First-principles data

formula & space group & system & method & remark & result \\
\hline
zinc-blende GeSi & - & v$_{Ge}$–O$_{i}$ center, an ordered alloy, charge 0, C2v symmetry, local vibrational mode: the highest of 5, an asymmetric Si-O-Si stretch & r2SCAN & - & isotope shift of the harmonic wavenumber (¹⁸O in place of ¹⁶O at the defect's O) -37.6 cm-1 \\
gallium phosphide GaP & - & Si$_{Ga}$–Si$_{Ga}$ center, charge +1, C2v symmetry, local vibrational mode: the 6th highest of 6, mostly of atoms other than the defect's Si and Si, in a phonon gap & r2SCAN & its lab check passed, but had no case like this; a nearby empty level may soften the modes too much & isotope shift of the harmonic wavenumber (³⁰Si in place of ²⁸Si at both of the defect's Si) -0.6 cm-1 \\
gallium arsenide GaAs & - & B$_{Ga}$–O$_{As}$ center, charge +1, Cs symmetry, local vibrational mode: the highest of 4, mainly a stretch of O-B & r2SCAN & the structure may be metastable in r2SCAN & isotope shift of the harmonic wavenumber (¹⁸O in place of ¹⁶O at the defect's O) -28.4 cm-1; isotope shift of the harmonic wavenumber (¹⁰B in place of ¹¹B at the defect's B) 38.5 cm-1 \\
indium phosphide InP & - & Mg$_{In}$–P$_{In}$ center, charge 0, C1 symmetry, local vibrational mode: the 10th highest of 12 found about its light atoms, in a phonon gap & r2SCAN & its lab check passed, but had no case like this; further local modes may be missing & isotope shift of the harmonic wavenumber (²⁶Mg in place of ²⁴Mg at the defect's Mg) -1.8 cm-1 \\
gallium nitride GaN & - & Mn$_{Ga}$–N$_{i}$ center, charge -1, Cs symmetry, local vibrational mode: the highest of 3, mainly a stretch of N-N & r2SCAN & - & isotope shift of the harmonic wavenumber (¹⁵N in place of ¹⁴N at the defect's N) -17.7 cm-1; isotope shift of the harmonic wavenumber (¹⁵N in place of ¹⁴N at an N 1.43 Å from the defect's N) -17.9 cm-1 \\
hafnium oxide HfO$_{2}$ & Pca2$_{1}$, No. 29 & C$_{O}$–C$_{O}$ center, charge -1, at a 4-fold site of O, C1 symmetry, local vibrational mode: the highest of 2, mainly a stretch of C-C & r2SCAN & its lab check passed, but had no case like this & isotope shift of the harmonic wavenumber (¹³C in place of ¹²C at both of the defect's C) -41.2 cm-1 \\
hexagonal La2O3 & P-3m1 & Si on La's site next to Sr on La's site, charge -2, C1 symmetry, local vibrational mode: the 2nd highest of 2, mainly a stretch of O-Si & r2SCAN & its lab check passed, but had no case like this; the structure may be metastable in r2SCAN & isotope shift of the harmonic wavenumber (³⁰Si in place of ²⁸Si at the defect's Si) -8.0 cm-1; isotope shift of the harmonic wavenumber (¹⁸O in place of ¹⁶O at an O 1.72 Å from the defect's Si) -21.2 cm-1 \\
bixbyite In2O3 & Ia-3 & interstitial O, charge -2, C3 symmetry, local vibrational mode: the highest of 3, 2-fold degenerate & r2SCAN & its lab check passed, but had no case like this & isotope shift of the harmonic wavenumber (¹⁸O in place of ¹⁶O at the defect's O) -5.3 cm-1 \\
3C-CSi & - & C$_{Si}$–O$_{C}$ center, 3C polytype, charge +2, C3v symmetry, local vibrational mode: the only one, 2-fold degenerate & r2SCAN & may lie within the host's longitudinal optical band & isotope shift of the harmonic wavenumber (¹³C in place of ¹²C at the defect's C) -20.0 cm-1 \\
aluminum arsenide AlAs & - & O$_{As}$ defect, charge -1, Cs symmetry, local vibrational mode: the 3rd highest of 8, mostly of atoms other than the defect's O, in a phonon gap & r2SCAN & its lab check passed, but had no case like this & isotope shift of the harmonic wavenumber (¹⁸O in place of ¹⁶O at the defect's O) -1.6 cm-1 \\
magnesium oxide MgO & - & Al$_{Mg}$–B$_{Mg}$ center, charge +1, Cs symmetry, local vibrational mode: the highest of 3 & r2SCAN & its lab check passed, but had no case like this & isotope shift of the harmonic wavenumber (¹⁰B in place of ¹¹B at the defect's B) 26.1 cm-1 \\
bixbyite O$_{3}$Sc$_{2}$ & - & v$_{Sc}$–H$_{i}$ center, charge 0, C1 symmetry, local vibrational mode: the highest of 4, mainly a stretch of O-H & r2SCAN & rough, as the stretch pulls hard on its neighbours & isotope shift of the harmonic wavenumber (D in place of the defect's H) -938.2 cm-1; harmonic H/D wavenumber ratio (D in place of the defect's H) 1.373; isotope shift of the harmonic wavenumber (¹⁸O in place of ¹⁶O at an O 0.98 Å from the defect's H) -11.4 cm-1 \\
2H-MoS2 & P63/mmc & N on S's site next to N on S's site, 2H polytype, at the measured lattice, charge 0, D3h symmetry, local vibrational mode: the 4th highest of 4, mostly of atoms other than the defect's N and N, in a phonon gap & r2SCAN & its lab check passed, but had no case like this; the structure may be metastable in r2SCAN & isotope shift of the harmonic wavenumber (¹⁵N in place of ¹⁴N at both of the defect's N) -0.3 cm-1 \\
aluminum nitride AlN & - & Sc$_{Al}$–N$_{i}$ center, charge -3, Cs symmetry, local vibrational mode: the 2nd highest of 3, mostly of atoms other than the defect's N & r2SCAN & - & isotope shift of the harmonic wavenumber (¹⁵N in place of ¹⁴N at the defect's N) -2.5 cm-1; isotope shift of the harmonic wavenumber (¹⁵N in place of ¹⁴N at an N 2.32 Å from the defect's N) -28.2 cm-1 \\
zinc oxide ZnO & - & N$_{O}$–Si$_{Zn}$ center, charge +1, Cs symmetry, local vibrational mode: the 7th highest of 10, in a phonon gap & r2SCAN & its lab check passed, but had no case like this & isotope shift of the harmonic wavenumber (³⁰Si in place of ²⁸Si at the defect's Si) -0.6 cm-1; isotope shift of the harmonic wavenumber (¹⁵N in place of ¹⁴N at the defect's N) -1.0 cm-1 \\
zinc selenide ZnSe & - & v$_{Se}$–H$_{i}$ center, charge -1, C2v symmetry, local vibrational mode: the 2nd highest of 3, a bend or wag of H across its bonds to Zn and Zn & r2SCAN & the cell may be too small & isotope shift of the harmonic wavenumber (D in place of the defect's H) -193.8 cm-1; harmonic H/D wavenumber ratio (D in place of the defect's H) 1.405 \\
CuAu-I ordered InGaAs2 & P-4m2 & vacancy of Ga next to interstitial H, In and Ga in alternate (001) planes (the real alloy is mostly random), charge -2, Cs symmetry, local vibrational mode: the 2nd highest of 3, a bend or wag of H across its bond to As & r2SCAN & - & isotope shift of the harmonic wavenumber (D in place of the defect's H) -159.9 cm-1; harmonic H/D wavenumber ratio (D in place of the defect's H) 1.392 \\
bixbyite O$_{3}$Y$_{2}$ & - & Zr$_{Y}$–H$_{i}$ center, charge 0, C1 symmetry, local vibrational mode: the 2nd highest of 3 & r2SCAN & - & isotope shift of the harmonic wavenumber (D in place of the defect's H) -311.3 cm-1; harmonic H/D wavenumber ratio (D in place of the defect's H) 1.390 \\